DFT results

Q: What does r²SCAN give for HfPdGa2 (#62)?
A: The volume is 16.3 Å³/atom.

Q: What does HSE06+D3 give for HfSe2S (#11)?
A: The net magnetic moment is 0.00 μB/atom.

Q: What does r²SCAN give for an interstitial nickel atom in delafossite YCuO2 (#166) (remark: with one Cu atom pushed out of its site)?
A: The volume that one added Ni atom takes up is 0.9 Å³.

Task: estimate the r2SCAN+rVV10 result for the (20-3) surface of Ta6Mo (C2/m).
Answer: surface energy 2.96 J/m2

Q: What does r²SCAN give for the (11-21) surface of hexagonal WSi2 (#180)?
A: The surface energy is 2.05 J/m2.

Q: What does r2SCAN+rVV10 give for the (114) surface of Y3Pd2Ag3 (#63)?
A: The surface energy is 1.30 J/m2.

Task: estimate the r²SCAN result for Zn16MnHf15O48 (#146).
Answer: shear modulus 78 GPa and Young's modulus 206 GPa

Task: estimate the r²SCAN result for Li2In2SiS6 (#9).
Answer: density 3.13 g/cm³, energy above competing phases -9 meV/atom and cohesive energy 3.80 eV/atom
Experimentally, it has a density of 3.203 g/cm³ (monoclinic, calculated from X-ray cell).